Relaxed structures from a DFT study of an ordered alloy with B on 1 of 8 Al sites in AlN (P63mc); wurtzite structure, neutral Al7BN8 cell of symmetry P3m1, in tension along [0001]

They can include metastable forms, forms that only their symmetry keeps from distorting, and reference structures, such as a clean host or a free molecule. Many lattices were held, and may come from another functional.

The crystal with its guest (Al7BN8), relaxed in r2SCAN with its tensile strain held at 11.56% and its other strains free:
{"group": "P3m1", "cell": {"a": 6.006, "c": 5.427}, "sites": [["Al", "1b", "1/3", "2/3", 0.4915], ["Al", "3d", 0.0057, 0.5028, 0.9874], ["Al", "3d", 0.3302, 0.1651, 0.4992], ["B", "1a", 0, 0, 0.098], ["N", "1a", 0, 0, 0.585], ["N", "1b", "1/3", "2/3", 0.1252], ["N", "3d", 0.3039, 0.1519, 0.1175], ["N", "3d", 0.5, 0.0001, 0.624]]}

The crystal with its guest (Al7BN8), relaxed in r2SCAN with its tensile strain held at 14.06% and its other strains free:
{"group": "P3m1", "cell": {"a": 5.993, "c": 5.548}, "sites": [["Al", "1b", "1/3", "2/3", 0.5088], ["Al", "3d", 0.0053, 0.5027, 0.0121], ["Al", "3d", 0.3323, 0.1662, 0.5006], ["B", "1a", 0, 0, 0.8917], ["N", "1a", 0, 0, 0.4309], ["N", "1b", "1/3", "2/3", 0.8747], ["N", "3d", 0.0005, 0.5002, 0.3747], ["N", "3d", 0.3048, 0.1524, 0.8826]]}

The crystal with its guest (Al7BN8), relaxed in r2SCAN with its tensile strain held at 16.56% and its other strains free:
{"group": "P3m1", "cell": {"a": 5.993, "c": 5.67}, "sites": [["Al", "1a", 0, 0, 0.4952], ["Al", "3d", 0.0001, 0.5, 0.5], ["Al", "3d", 0.1639, 0.3278, 0.9893], ["B", "1c", "2/3", "1/3", 0.1083], ["N", "1a", 0, 0, 0.1255], ["N", "1c", "2/3", "1/3", 0.5626], ["N", "3d", 0.1667, 0.3333, 0.6256], ["N", "3d", 0.5142, 0.0284, 0.1159]]}

The crystal with its guest (Al7BN8), relaxed in r2SCAN with its tensile strain held at 12.81% and its other strains free:
{"group": "P3m1", "cell": {"a": 6.004, "c": 5.487}, "sites": [["Al", "1b", "1/3", "2/3", 0.5076], ["Al", "3d", 0.0054, 0.5027, 0.012], ["Al", "3d", 0.3331, 0.1665, 0.5023], ["B", "1a", 0, 0, 0.8859], ["N", "1a", 0, 0, 0.4356], ["N", "1b", "1/3", "2/3", 0.8739], ["N", "3d", 0.3057, 0.1528, 0.8818], ["N", "3d", 0.5, 0.0001, 0.3749]]}

The crystal with its guest (Al7BN8), relaxed in r2SCAN with its tensile strain held at 13.43% and its other strains free:
{"group": "P3m1", "cell": {"a": 6.003, "c": 5.517}, "sites": [["Al", "1c", "2/3", "1/3", 0.5072], ["Al", "3d", 0.1659, 0.3318, 0.5036], ["Al", "3d", 0.3385, 0.1693, 0.0113], ["B", "1b", "1/3", "2/3", 0.8787], ["N", "1b", "1/3", "2/3", 0.4462], ["N", "1c", "2/3", "1/3", 0.874], ["N", "3d", 0.1799, 0.3598, 0.8808], ["N", "3d", 0.3334, 0.1667, 0.3742]]}

The crystal with its guest (Al7BN8), relaxed in r2SCAN with its tensile strain held at 13.75% and its other strains free:
{"group": "P3m1", "cell": {"a": 6.003, "c": 5.533}, "sites": [["Al", "1b", "1/3", "2/3", 0.5067], ["Al", "3d", 0.005, 0.5025, 0.0109], ["Al", "3d", 0.3356, 0.1678, 0.5045], ["B", "1a", 0, 0, 0.8734], ["N", "1a", 0, 0, 0.4532], ["N", "1b", "1/3", "2/3", 0.8738], ["N", "3d", 0.3077, 0.1539, 0.8803], ["N", "3d", 0.5001, 0.0001, 0.3739]]}

The crystal with its guest (Al7BN8), relaxed in r2SCAN with its tensile strain held at 15.31% and its other strains free:
{"group": "P3m1", "cell": {"a": 5.992, "c": 5.609}, "sites": [["Al", "1b", "1/3", "2/3", 0.5065], ["Al", "3d", 0.0054, 0.5027, 0.0115], ["Al", "3d", 0.3331, 0.1666, 0.501], ["B", "1a", 0, 0, 0.888], ["N", "1a", 0, 0, 0.4383], ["N", "1b", "1/3", "2/3", 0.8744], ["N", "3d", 0.0001, 0.5001, 0.3742], ["N", "3d", 0.3053, 0.1527, 0.8829]]}

The crystal with its guest (Al7BN8), relaxed in r2SCAN with its tensile strain held at 14.69% and its other strains free:
{"group": "P3m1", "cell": {"a": 5.994, "c": 5.579}, "sites": [["Al", "1c", "2/3", "1/3", 0.4928], ["Al", "3d", 0.167, 0.334, 0.4987], ["Al", "3d", 0.339, 0.1695, 0.9882], ["B", "1b", "1/3", "2/3", 0.1107], ["N", "1b", "1/3", "2/3", 0.5651], ["N", "1c", "2/3", "1/3", 0.1252], ["N", "3d", 0.1807, 0.3614, 0.1177], ["N", "3d", 0.3333, 0.1666, 0.6255]]}

The crystal with its guest (Al7BN8), relaxed in r2SCAN with its tensile strain held at 14.37% and its other strains free:
{"group": "P3m1", "cell": {"a": 5.996, "c": 5.563}, "sites": [["Al", "1a", 0, 0, 0.5068], ["Al", "3d", 0.1638, 0.3276, 0.0118], ["Al", "3d", 0.5003, 0.0007, 0.5018], ["B", "1c", "2/3", "1/3", 0.8909], ["N", "1a", 0, 0, 0.8745], ["N", "1c", "2/3", "1/3", 0.4328], ["N", "3d", 0.1667, 0.3334, 0.3744], ["N", "3d", 0.5141, 0.0283, 0.8822]]}

The crystal with its guest (Al7BN8), relaxed in r2SCAN with its tensile strain held at 17.81% and its other strains free:
{"group": "P3m1", "cell": {"a": 5.99, "c": 5.731}, "sites": [["Al", "1a", 0, 0, 0.5043], ["Al", "3d", 0.0004, 0.5002, 0.4972], ["Al", "3d", 0.1638, 0.3277, 0.0092], ["B", "1c", "2/3", "1/3", 0.8938], ["N", "1a", 0, 0, 0.8746], ["N", "1c", "2/3", "1/3", 0.4404], ["N", "3d", 0.1664, 0.3329, 0.3743], ["N", "3d", 0.5145, 0.0289, 0.8869]]}

The crystal with its guest (Al7BN8), relaxed in r2SCAN with its tensile strain held at 18.44% and its other strains free:
{"group": "P3m1", "cell": {"a": 5.991, "c": 5.761}, "sites": [["Al", "1b", "1/3", "2/3", 0.496], ["Al", "3d", 0.0057, 0.5029, 0.9916], ["Al", "3d", 0.3342, 0.1671, 0.5043], ["B", "1a", 0, 0, 0.1057], ["N", "1a", 0, 0, 0.5574], ["N", "1b", "1/3", "2/3", 0.1255], ["N", "3d", 0.0007, 0.5003, 0.6258], ["N", "3d", 0.3043, 0.1521, 0.1114]]}

The crystal with its guest (Al7BN8), relaxed in r2SCAN with its tensile strain held at 21.56% and its other strains free:
{"group": "P3m1", "cell": {"a": 5.997, "c": 5.913}, "sites": [["Al", "1a", 0, 0, 0.4992], ["Al", "3d", 0.0018, 0.5009, 0.518], ["Al", "3d", 0.1637, 0.3274, 0.9979], ["B", "1c", "2/3", "1/3", 0.0941], ["N", "1a", 0, 0, 0.1284], ["N", "1c", "2/3", "1/3", 0.5455], ["N", "3d", 0.1654, 0.3309, 0.6258], ["N", "3d", 0.5158, 0.0316, 0.0972]]}

The crystal with its guest (Al7BN8), relaxed in r2SCAN with its tensile strain held at 20.31% and its other strains free:
{"group": "P3m1", "cell": {"a": 5.992, "c": 5.852}, "sites": [["Al", "1b", "1/3", "2/3", 0.4972], ["Al", "3d", 0.006, 0.503, 0.9946], ["Al", "3d", 0.3346, 0.1673, 0.5112], ["B", "1a", 0, 0, 0.0997], ["N", "1a", 0, 0, 0.5536], ["N", "1b", "1/3", "2/3", 0.1254], ["N", "3d", 0.0017, 0.5008, 0.6256], ["N", "3d", 0.3031, 0.1516, 0.1046]]}

The crystal with its guest (Al7BN8), relaxed in r2SCAN with its tensile strain held at 19.06% and its other strains free:
{"group": "P3m1", "cell": {"a": 5.989, "c": 5.791}, "sites": [["Al", "1c", "2/3", "1/3", 0.4972], ["Al", "3d", 0.1659, 0.3318, 0.5034], ["Al", "3d", 0.339, 0.1695, 0.9926], ["B", "1b", "1/3", "2/3", 0.109], ["N", "1b", "1/3", "2/3", 0.5508], ["N", "1c", "2/3", "1/3", 0.1251], ["N", "3d", 0.181, 0.3619, 0.1125], ["N", "3d", 0.3338, 0.1669, 0.6255]]}

The crystal with its guest (Al7BN8), relaxed in PBEsol with its tensile strain held at 12.82% and its other strains free:
{"group": "P3m1", "cell": {"a": 6.011, "c": 5.495}, "sites": [["Al", "1b", "1/3", "2/3", 0.4914], ["Al", "3d", 0.0056, 0.5028, 0.9873], ["Al", "3d", 0.3306, 0.1653, 0.4977], ["B", "1a", 0, 0, 0.0999], ["N", "1a", 0, 0, 0.5844], ["N", "1b", "1/3", "2/3", 0.1268], ["N", "3d", 0.303, 0.1515, 0.117], ["N", "3d", 0.5001, 0.0002, 0.6251]]}

The crystal with its guest (Al7BN8), relaxed in PBEsol with its tensile strain held at 15.32% and its other strains free, with forces of up to 0.13 eV/Å left:
{"group": "P3m1", "cell": {"a": 6.023, "c": 5.616}, "sites": [["Al", "1b", "1/3", "2/3", 0.4941], ["Al", "3d", 0.0025, 0.5012, 0.9957], ["Al", "3d", 0.3471, 0.1736, 0.4863], ["B", "1a", 0, 0, 0.1795], ["N", "1a", 0, 0, 0.4693], ["N", "1b", "1/3", "2/3", 0.1298], ["N", "3d", 0.0001, 0.5001, 0.6298], ["N", "3d", 0.3169, 0.1584, 0.1253]]}

The crystal with its guest (Al7BN8), relaxed in PBEsol with its tensile strain held at 17.82% and its other strains free:
{"group": "P3m1", "cell": {"a": 6.016, "c": 5.738}, "sites": [["Al", "1a", 0, 0, 0.4972], ["Al", "3d", 0.015, 0.5075, 0.4856], ["Al", "3d", 0.1656, 0.3313, 0.9977], ["B", "1c", "2/3", "1/3", 0.1797], ["N", "1a", 0, 0, 0.1292], ["N", "1c", "2/3", "1/3", 0.4618], ["N", "3d", 0.1667, 0.3335, 0.6289], ["N", "3d", 0.508, 0.016, 0.1265]]}

The crystal with its guest (Al7BN8), relaxed in PBEsol with its tensile strain held at 20.32% and its other strains free:
{"group": "P3m1", "cell": {"a": 6.011, "c": 5.86}, "sites": [["Al", "1a", 0, 0, 0.5012], ["Al", "3d", 0.0153, 0.5076, 0.4847], ["Al", "3d", 0.1659, 0.3318, 0.0017], ["B", "1c", "2/3", "1/3", 0.1801], ["N", "1a", 0, 0, 0.1265], ["N", "1c", "2/3", "1/3", 0.4558], ["N", "3d", 0.167, 0.334, 0.6265], ["N", "3d", 0.508, 0.016, 0.1272]]}

The crystal with its guest (Al7BN8), relaxed in PBEsol with its tensile strain held at 22.82% and its other strains free:
{"group": "P3m1", "cell": {"a": 6.013, "c": 5.982}, "sites": [["Al", "1b", "1/3", "2/3", 0.5089], ["Al", "3d", 0.0013, 0.5006, 0.0082], ["Al", "3d", 0.3487, 0.1744, 0.4832], ["B", "1a", 0, 0, 0.1809], ["N", "1a", 0, 0, 0.4504], ["N", "1b", "1/3", "2/3", 0.1211], ["N", "3d", 0.3172, 0.1586, 0.1283], ["N", "3d", 0.501, 0.0021, 0.6211]]}

The crystal with its guest (Al7BN8), relaxed in PBEsol with its tensile strain held at 21.17% and its other strains free:
{"group": "P3m1", "cell": {"a": 6.01, "c": 5.901}, "sites": [["Al", "1b", "1/3", "2/3", 0.5047], ["Al", "3d", 0.0013, 0.5007, 0.0036], ["Al", "3d", 0.3487, 0.1743, 0.4838], ["B", "1a", 0, 0, 0.1803], ["N", "1a", 0, 0, 0.4539], ["N", "1b", "1/3", "2/3", 0.124], ["N", "3d", 0.3174, 0.1587, 0.128], ["N", "3d", 0.5007, 0.0014, 0.6249]]}

The crystal with its guest (Al7BN8), relaxed in RPBE with its tensile strain held at 11.56% and its other strains free:
{"group": "P3m1", "cell": {"a": 6.084, "c": 5.498}, "sites": [["Al", "1c", "2/3", "1/3", 0.4922], ["Al", "3d", 0.1682, 0.3364, 0.4986], ["Al", "3d", 0.3393, 0.1696, 0.9884], ["B", "1b", "1/3", "2/3", 0.1043], ["N", "1b", "1/3", "2/3", 0.579], ["N", "1c", "2/3", "1/3", 0.1253], ["N", "3d", 0.1818, 0.3636, 0.1168], ["N", "3d", 0.333, 0.1665, 0.6239]]}

The crystal with its guest (Al7BN8), relaxed in RPBE with its tensile strain held at 14.06% and its other strains free, with forces of up to 0.12 eV/Å left:
{"group": "P3m1", "cell": {"a": 6.074, "c": 5.621}, "sites": [["Al", "1b", "1/3", "2/3", 0.493], ["Al", "3d", 0.0055, 0.5028, 0.9885], ["Al", "3d", 0.3313, 0.1656, 0.4996], ["B", "1a", 0, 0, 0.1055], ["N", "1a", 0, 0, 0.5744], ["N", "1b", "1/3", "2/3", 0.1245], ["N", "3d", 0.0001, 0.5, 0.6247], ["N", "3d", 0.3033, 0.1517, 0.116]]}

The crystal with its guest (Al7BN8), relaxed in RPBE with its tensile strain held at 16.56% and its other strains free, with forces of up to 0.11 eV/Å left:
{"group": "P3m1", "cell": {"a": 6.071, "c": 5.745}, "sites": [["Al", "1c", "2/3", "1/3", 0.504], ["Al", "3d", 0.167, 0.3341, 0.4979], ["Al", "3d", 0.3388, 0.1694, 0.0095], ["B", "1b", "1/3", "2/3", 0.8952], ["N", "1b", "1/3", "2/3", 0.4335], ["N", "1c", "2/3", "1/3", 0.8756], ["N", "3d", 0.1819, 0.3639, 0.8866], ["N", "3d", 0.3335, 0.1668, 0.3753]]}

The crystal with its guest (Al7BN8), relaxed in RPBE with its tensile strain held at 12.18% and its other strains free:
{"group": "P3m1", "cell": {"a": 6.082, "c": 5.529}, "sites": [["Al", "1b", "1/3", "2/3", 0.4926], ["Al", "3d", 0.0053, 0.5026, 0.9885], ["Al", "3d", 0.3325, 0.1663, 0.4976], ["B", "1a", 0, 0, 0.1153], ["N", "1a", 0, 0, 0.5647], ["N", "1b", "1/3", "2/3", 0.1254], ["N", "3d", 0.3043, 0.1521, 0.118], ["N", "3d", 0.5001, 0.0001, 0.6246]]}

The crystal with its guest (Al7BN8), relaxed in RPBE with its tensile strain held at 11.87% and its other strains free:
{"group": "P3m1", "cell": {"a": 6.084, "c": 5.513}, "sites": [["Al", "1c", "2/3", "1/3", 0.4924], ["Al", "3d", 0.1676, 0.3353, 0.498], ["Al", "3d", 0.3389, 0.1694, 0.9883], ["B", "1b", "1/3", "2/3", 0.111], ["N", "1b", "1/3", "2/3", 0.5716], ["N", "1c", "2/3", "1/3", 0.1253], ["N", "3d", 0.1814, 0.3628, 0.1173], ["N", "3d", 0.3331, 0.1665, 0.6243]]}

The crystal with its guest (Al7BN8), relaxed in RPBE with its tensile strain held at 10.31% and its other strains free:
{"group": "P3m1", "cell": {"a": 6.086, "c": 5.437}, "sites": [["Al", "1b", "1/3", "2/3", 0.4923], ["Al", "3d", 0.0057, 0.5029, 0.9881], ["Al", "3d", 0.328, 0.164, 0.4998], ["B", "1a", 0, 0, 0.091], ["N", "1a", 0, 0, 0.5938], ["N", "1b", "1/3", "2/3", 0.1251], ["N", "3d", 0.3019, 0.1509, 0.1164], ["N", "3d", 0.5003, 0.0006, 0.623]]}

The crystal with its guest (Al7BN8), relaxed in RPBE with its tensile strain held at 11.56% and its other strains free:
{"group": "P3m1", "cell": {"a": 6.114, "c": 5.498}, "sites": [["Al", "1a", 0, 0, 0.4942], ["Al", "3d", 0.0127, 0.5064, 0.4885], ["Al", "3d", 0.1654, 0.3309, 0.9954], ["B", "1c", "2/3", "1/3", 0.1799], ["N", "1a", 0, 0, 0.1279], ["N", "1c", "2/3", "1/3", 0.4761], ["N", "3d", 0.1665, 0.3329, 0.6284], ["N", "3d", 0.5083, 0.0165, 0.123]]}

The crystal with its guest (Al7BN8), relaxed in RPBE with its tensile strain held at 14.06% and its other strains free:
{"group": "P3m1", "cell": {"a": 6.102, "c": 5.621}, "sites": [["Al", "1c", "2/3", "1/3", 0.4958], ["Al", "3d", 0.1598, 0.3196, 0.4872], ["Al", "3d", 0.3357, 0.1679, 0.9963], ["B", "1b", "1/3", "2/3", 0.1802], ["N", "1b", "1/3", "2/3", 0.4705], ["N", "1c", "2/3", "1/3", 0.1281], ["N", "3d", 0.1747, 0.3493, 0.1246], ["N", "3d", 0.3335, 0.1668, 0.6284]]}

The crystal with its guest (Al7BN8), relaxed in RPBE with its tensile strain held at 16.56% and its other strains free:
{"group": "P3m1", "cell": {"a": 6.092, "c": 5.745}, "sites": [["Al", "1b", "1/3", "2/3", 0.4985], ["Al", "3d", 0.0021, 0.5011, 0.9988], ["Al", "3d", 0.3477, 0.1739, 0.4859], ["B", "1a", 0, 0, 0.1807], ["N", "1a", 0, 0, 0.4642], ["N", "1b", "1/3", "2/3", 0.1269], ["N", "3d", 0.3178, 0.1589, 0.1257], ["N", "3d", 0.5001, 0.0002, 0.6275]]}

The crystal with its guest (Al7BN8), relaxed in RPBE with its tensile strain held at 21.56% and its other strains free:
{"group": "P3m1", "cell": {"a": 6.088, "c": 5.991}, "sites": [["Al", "1a", 0, 0, 0.5137], ["Al", "3d", 0.015, 0.5075, 0.4829], ["Al", "3d", 0.166, 0.332, 0.0096], ["B", "1c", "2/3", "1/3", 0.1815], ["N", "1a", 0, 0, 0.1176], ["N", "1c", "2/3", "1/3", 0.4524], ["N", "3d", 0.1679, 0.3359, 0.6194], ["N", "3d", 0.5078, 0.0156, 0.1276]]}

The crystal with its guest (Al7BN8), relaxed in RPBE with its tensile strain held at 19.06% and its other strains free:
{"group": "P3m1", "cell": {"a": 6.086, "c": 5.868}, "sites": [["Al", "1b", "1/3", "2/3", 0.505], ["Al", "3d", 0.0017, 0.5008, 0.0029], ["Al", "3d", 0.3481, 0.174, 0.4843], ["B", "1a", 0, 0, 0.181], ["N", "1a", 0, 0, 0.458], ["N", "1b", "1/3", "2/3", 0.1227], ["N", "3d", 0.318, 0.159, 0.1271], ["N", "3d", 0.5007, 0.0013, 0.6248]]}
